Simulation summary

formula; symmetry; functional; result
La₃YSb₄; Cmmm; MACE-MPA-0 (machine-learned potential); "VRH shear modulus G 31.44 GPa; Young's modulus (Voigt–Reuss–Hill average) 78.30 GPa; Poisson's ratio from the Hill-averaged bulk and shear moduli 0.245; longitudinal acoustic velocity (polycrystalline average) 3.917 km s⁻¹; shear sound speed (polycrystalline) 2.275 km s⁻¹; elastic Debye temperature θD 232.2 K"
CuAg₃In₂; P1; PET-OMat-S (machine-learned potential); "VRH shear modulus G 17.06 GPa; Young's modulus (Voigt–Reuss–Hill average) 47.58 GPa; ω_max(Γ) of the simulation cell 160.2 cm-1; enthalpy of mixing ΔH_mix from the C2/c end members Ag₂In and Cu₂In 31.46 meV/atom; Poisson's ratio from the Hill-averaged bulk and shear moduli 0.395; longitudinal acoustic velocity (polycrystalline average) 3.264 km s⁻¹"
PtAl₄Si; P4/mmm; PET-OMat-S (machine-learned potential); "VRH shear modulus G 37.50 GPa; Young's modulus (Voigt–Reuss–Hill average) 98.96 GPa; C11 151.8 GPa; C12 65.74 GPa; C13 69.61 GPa; C33 115.2 GPa"
CdSn₃Se₄; P4/mmm; PET-OMat-S (machine-learned potential); "VRH shear modulus G 22.90 GPa; Young's modulus (Voigt–Reuss–Hill average) 59.41 GPa; C11 77.10 GPa; C12 48.78 GPa; C13 19.06 GPa; C33 111.3 GPa"
Pb3SnSeS3; Cm; DFT-PBEsol; "VRH shear modulus G 29.35 GPa; Young's modulus (Voigt–Reuss–Hill average) 74.97 GPa; ω_max(Γ) of the simulation cell 213.6 cm-1; enthalpy of mixing ΔH_mix from the C2/m end members Pb₃SnS₄ and Pb₃SnSe₄ 4.252 meV/atom; Poisson's ratio from the Hill-averaged bulk and shear moduli 0.277; longitudinal acoustic velocity (polycrystalline average) 3.597 km s⁻¹"
strontium metaniobate; P3̄1m; PET-OMat-S+D3(BJ) (machine-learned potential); "VRH shear modulus G 41.00 GPa; Young's modulus (Voigt–Reuss–Hill average) 107.7 GPa; C11 220.0 GPa; C12 119.0 GPa; C13 54.09 GPa; C33 92.12 GPa"
Zn6SeTe5; Pmm2; Stillinger-Weber (force field); "VRH shear modulus G 23.57 GPa; Young's modulus (Voigt–Reuss–Hill average) 62.42 GPa; Poisson's ratio from the Hill-averaged bulk and shear moduli 0.324; longitudinal acoustic velocity (polycrystalline average) 4.019 km s⁻¹; shear sound speed (polycrystalline) 2.051 km s⁻¹; elastic Debye temperature θD 227.0 K"
TiAu3; P4/mmm; PET-OMat-S (machine-learned potential); "VRH shear modulus G 30.74 GPa; Young's modulus (Voigt–Reuss–Hill average) 85.76 GPa; C11 164.2 GPa; C12 119.2 GPa; C13 121.7 GPa; C33 169.7 GPa"
CuTaAl6; P4/mmm; PET-MAD-S 1.6 (machine-learned potential); "VRH shear modulus G 53.77 GPa; Young's modulus (Voigt–Reuss–Hill average) 139.7 GPa; C11 213.2 GPa; C12 84.55 GPa; C13 70.14 GPa; C33 172.7 GPa"
CaAg5; F-43m; PET-OMAD-S (machine-learned potential); "VRH shear modulus G 28.71 GPa; Young's modulus (Voigt–Reuss–Hill average) 76.89 GPa; C11 108.1 GPa; C12 65.44 GPa; C44 35.00 GPa; ω_max(Γ) of the simulation cell 248.9 cm-1"
zinc silicon nitride; P3m1; PET-MAD-S 1.6 (machine-learned potential); "VRH shear modulus G 104.8 GPa; Young's modulus (Voigt–Reuss–Hill average) 264.4 GPa; C11 337.5 GPa; C12 122.7 GPa; C13 84.10 GPa; C33 408.9 GPa"
Sn₄AsSbBr₂; P2/m; PET-OMat-S (machine-learned potential); "VRH shear modulus G 15.93 GPa; Young's modulus (Voigt–Reuss–Hill average) 41.49 GPa; Poisson's ratio from the Hill-averaged bulk and shear moduli 0.302; longitudinal acoustic velocity (polycrystalline average) 3.173 km s⁻¹; shear sound speed (polycrystalline) 1.689 km s⁻¹; elastic Debye temperature θD 179.1 K"
Cs2HgF5; P4/mmm; PET-MAD-S 1.6 (machine-learned potential); "VRH shear modulus G 9.29 GPa; Young's modulus (Voigt–Reuss–Hill average) 24.22 GPa; C11 32.79 GPa; C12 6.77 GPa; C13 14.20 GPa; C33 60.30 GPa"
GaBNAs; Amm2; PET-OMat-S+D3(BJ) (machine-learned potential); "VRH shear modulus G 26.89 GPa; Young's modulus (Voigt–Reuss–Hill average) 73.19 GPa; Poisson's ratio from the Hill-averaged bulk and shear moduli 0.361; longitudinal acoustic velocity (polycrystalline average) 5.384 km s⁻¹; shear sound speed (polycrystalline) 2.514 km s⁻¹; elastic Debye temperature θD 330.8 K"
ScCu₂GaO₄; P3̄m1; DFT-PBEsol; "VRH shear modulus G 50.15 GPa; Young's modulus (Voigt–Reuss–Hill average) 135.7 GPa; C11 215.7 GPa; C12 80.74 GPa; C13 109.0 GPa"
aluminum niobate; F4̄3m; DFT-PBEsol; "VRH shear modulus G 20.52 GPa; Young's modulus (Voigt–Reuss–Hill average) 57.47 GPa; total energy with respect to the C2/m structure 115.3 meV/atom; Poisson's ratio from the Hill-averaged bulk and shear moduli 0.401; longitudinal acoustic velocity (polycrystalline average) 7.586 km s⁻¹"
HfZr2Pt3Zn3; Amm2; PET-OMat-S (machine-learned potential); "VRH shear modulus G 53.01 GPa; Young's modulus (Voigt–Reuss–Hill average) 141.7 GPa; ω_max(Γ) of the simulation cell 207.1 cm-1; enthalpy of mixing ΔH_mix from the P6̄2m end members ZrPtZn and HfPtZn -0.377 meV/atom; Poisson's ratio from the Hill-averaged bulk and shear moduli 0.337; longitudinal acoustic velocity (polycrystalline average) 4.237 km s⁻¹"
alpha-magnesium sulfate; -; PET-OMAD-S (machine-learned potential); "VRH shear modulus G 51.88 GPa; Young's modulus (Voigt–Reuss–Hill average) 124.7 GPa; Poisson's ratio from the Hill-averaged bulk and shear moduli 0.202; longitudinal acoustic velocity (polycrystalline average) 6.812 km s⁻¹; shear sound speed (polycrystalline) 4.162 km s⁻¹; elastic Debye temperature θD 613.0 K"
LaCoBN; P4/nmm; DFT-PBEsol; "VRH shear modulus G 79.00 GPa; Young's modulus (Voigt–Reuss–Hill average) 206.5 GPa; C11 264.9 GPa; C12 153.2 GPa; C13 119.6 GPa; C33 290.9 GPa"
Al3AsSb2; P3m1; PET-OMAD-S (machine-learned potential); "VRH shear modulus G 29.60 GPa; Young's modulus (Voigt–Reuss–Hill average) 75.14 GPa; C11 98.40 GPa; C12 33.60 GPa; C13 29.08 GPa; C33 107.9 GPa"
Li₂YAlO₄; I4̄2m; PET-OMAD-S (machine-learned potential); "VRH shear modulus G 55.01 GPa; Young's modulus (Voigt–Reuss–Hill average) 141.6 GPa; C11 322.1 GPa; C12 73.84 GPa; C13 61.38 GPa; C33 105.5 GPa"
TiNbAl₄; F4̄3m; PET-MAD-S 1.6 (machine-learned potential); "VRH shear modulus G 103.2 GPa; Young's modulus (Voigt–Reuss–Hill average) 244.6 GPa; C11 272.1 GPa; C12 58.23 GPa; C44 100.7 GPa; Poisson's ratio from the Hill-averaged bulk and shear moduli 0.185"
AgZn₂InSe₄; I4̄2m; PET-MAD-S 1.6 (machine-learned potential); "VRH shear modulus G 19.88 GPa; Young's modulus (Voigt–Reuss–Hill average) 53.18 GPa; C11 69.55 GPa; C12 45.46 GPa; C13 47.03 GPa; C33 73.25 GPa"
Ag2HgSnS2Se2; Fmm2; PET-OMat-S (machine-learned potential); "VRH shear modulus G 14.52 GPa; Young's modulus (Voigt–Reuss–Hill average) 39.36 GPa; Poisson's ratio from the Hill-averaged bulk and shear moduli 0.356; longitudinal acoustic velocity (polycrystalline average) 3.348 km s⁻¹; shear sound speed (polycrystalline) 1.585 km s⁻¹; elastic Debye temperature θD 176.6 K"